TaNi$_{4}$Al$_{5}$ intermetallic in No. 123, (1 0 1) surface plane, 11.2 Å thin film by HSE → density of states within about 0.2 eV of the Fermi energy 0.315 states/eV per atom
iron aluminum silicide Fe$_{2}$AlSi in No. 123, (1 1 0) surface plane, 15.7 Å thin film by DFT-LDA → density of states within about 0.2 eV of the Fermi energy 0.856 states/eV per atom, spin polarization P close to the Fermi level -29.04 %, largest single-site spin moment (m$_{max}$) 1.431 Bohr magnetons
SnSiTe$_{3}$ in No. 162, nanosheet, 2L by HSE → density of states within about 0.2 eV of the Fermi energy 0.304 states/eV per atom
NbPt6Ni2 in C2/m, (100) surface, 5.5 Å film by r²SCAN → density of states within about 0.2 eV of the Fermi energy 0.875 states/eV per atom